epsilon-FeSi, manganese atom occupying an iron lattice site (MnFe), 12.5% Mn | r2SCAN (remark: doubtful: the cells may be in different spin or electronic states, so their differences needn't come from the stated change) | lattice constant a 4.455 Å | mean distance from the doped site to its 13 nearest neighbours 2.559 Å | change in volume per atom 3.466 %
InF3 (space group R-3c) | PBE (remark: doubtful) | lattice constant a 5.589 Å [experimental value: a = 5.419, c = 14.43 Å (VF3 type)]
In5P3As2 (space group Cm), antimony atom occupying an arsenic lattice site (SbAs) (site 2 of 2), 1 in 6 | PBEsol | lattice constant a 7.333 Å | lattice constant b 4.237 Å | lattice constant c 17.51 Å | mean distance from the doped site to its 4 nearest neighbours 2.762 Å | change in volume per atom 1.783 %
Ga4TeSe2S (space group P3m1), Sb substituting for Te, 1 in 4 | PBE+D3(BJ) | lattice constant a 3.787 Å | lattice constant c 16.05 Å | mean distance from the doped site to its 3 nearest neighbours 2.651 Å | change in volume per atom -0.764 %
AlBN2, sheet | PBEsol | lattice constant a 2.849 Å | mean distance to the nearest neighbour 1.535 Å | height between the outermost atoms 0.000 Å | mean distance from B to its 3 nearest neighbours 1.507 Å | mean distance from Al to its 3 nearest neighbours 1.760 Å
Ti4C3N (space group R-3m), phosphorus atom occupying a nitrogen lattice site (PN), 1 in 4 | PBEsol | lattice constant a 3.058 Å | lattice constant c 29.91 Å | mean distance from the doped site to its 6 nearest neighbours 2.298 Å | change in volume per atom 3.570 %
MgCdTe2 (space group P3m1) | PBEsol | lattice constant a 4.576 Å | lattice constant c 7.463 Å | density 4.810 g/cm³ | mean distance to the nearest neighbour 2.796 Å | shortest distance between two atoms 2.786 Å
Cd6Se5Te (space group R3), In substituting for Cd (site 3 of 4), 1 in 12 | LDA | lattice constant a 7.511 Å | lattice constant c 21.11 Å | mean distance from the doped site to its 4 nearest neighbours 2.728 Å | change in volume per atom 1.268 %